Within DFT (r2SCAN), Sc₂InBN₄ (P2/m) is found to have a reciprocal of the direction-averaged inverse hole effective mass of 0.680 m0.
CdTiO3 (Imma) (on the lattice of ZnTiO3) was studied in PBEsol+U, where its reciprocal of the direction-averaged inverse hole effective mass equals 1.634 m0.
sinoite (disilicon dinitride oxide) (-0.8% (001) biaxial strain) was studied in DFT-PBEsol (remark: doubtful), where its reciprocal of the direction-averaged inverse hole effective mass equals 2.748 m0.
Within DFT-PBEsol, Zn₂SnGeN₄ (Pc) is found to have a reciprocal of the direction-averaged inverse hole effective mass of 0.273 m0.